formula & symmetry & case & theory & result \\
\hline
Ba4H4SSe & Cmmm, No. 65 & - & vdW-DF3-opt2 & hole mass (harmonic mean over directions) 1.685 m_e; shear modulus (Hill average) 18.64 GPa; Young's modulus (Hill average) 48.20 GPa; highest zone-centre vibration of the computed cell 912.6 cm⁻¹; energy of mixing from Ba2SeH2 and Ba2SH2 in the I4/mmm structure 3.709 meV/atom; Poisson's ratio (Hill average) 0.293 \\
CdMgS3Sn & P3m1, No. 156 & -0.5% isotropic strain within the (11-20) plane & r2SCAN+D3(BJ) & volume 20.4 Å³ per atom \\